Computed values

According to r²SCAN, an O atom (bonded to 1 Ga and 3 Zn; 3.10 Å from the defect) at interstitial H (charge -1; as a hydroxyl; nearest metals Zn at 2.3 Å, Zn at 2.4 Å, Ga at 3.0 Å, In at 3.0 Å and Zn at 3.0 Å) in amorphous InGaZnO4 of low density (5.53 g/cm³) (remark: not checked against measurements; a learned potential made the glass; metals trap two of the electrons, and in HSE06 such forms are almost never as stable as charge +1; includes a lasting rearrangement of the glass; without the cell's charged background, about 0.2 eV higher per unit of positive charge; with the core hole its sign may differ) has an initial-state chemical shift of the O 1s binding energy from its mean in the defect-free film of -0.73 eV and an O 1s binding energy shift in the initial-state approximation, relative to the same atom without the defect of -0.01 eV.